Crystal & System & Functional & Sn height above the topmost atoms of the clean surface [angstrom] & off-site relaxation distance of tin [angstrom] & r(Sn–nearest Si) [angstrom] & r(Sn–nearest Ti) [angstrom] & Atoms-in-molecules (AIM) charge of tin [e] & Greatest distance moved by a host atom [angstrom] \\
\hline
Sn_Ti defect 3.1 Å beneath the Si/Ti-terminated (210) surface of TiSi & axes b < c < a & rev-vdW-DF2 & -2.43 & 0.73 & 2.69 & 2.72 & -0.01 & 0.85 \\